DFT results

crystal; space group; case; theory; calculated band gap [eV]
H6Na2S6Sn; R-3; -; HSE06; 3.3
BaCa2O3; P-3m1; -; r2SCAN; 2.9
GeMoSc; P-62m; no spin; r2SCAN; 0.0
BiLaSe4Sr4; I4/m; -; r2SCAN; 1.0
CuGa2N4P; Pmn21; -; DD-r²SCANH with spin-orbit coupling; 3.2
Al4F15Pd; C2/c; -; r2SCAN; 1.1
CsMnO4; Pnma; -; HSE06; 3.5
InGa4Sb5; R3m; -; r²SCAN+rVV10; 0.1
IrPSb; Pbca; -; HSE06; 1.4
AlBiS3; Cm; -; HSE06; 2.6
Eu2HfN3; P-3m1; -; r2SCAN; 0.0
AsLiO3; R3c; -; HSE06; 3.5